DFT results

## orthorhombic TiZrHf2Ge4O16 (Pmm2, No. 25)
hybrid DFT (HSE06) results
computed band gap: 3.47 eV